First-principles data

At the r²SCAN+rVV10 level, a gain peak (mostly the symmetric C-H stretch of CH3 bonded to N) in the infrared difference spectrum (after less before, reacting groups only, field normal to the surface, 20 cm-1 line width) of the step Al-O-H* + Hf(NMe2)4 → Al-O-Hf(NMe2)3* + HNMe2 (earlier: AlMe3 monomer binds at O-H and loses Me as CH4, then H2O replaces the grafted group's Me with OH, releasing CH4 (twice)) on alpha-cristobalite SiO2 (101) surface carrying 4.9 × 10¹⁴ single silanols/cm² (A_cell = 1.6 nm²) (remark: not checked against measurements; the product may have lower forms) shows an IR intensity gained per cell (single-line equivalent at equal height) of 140 km/mol.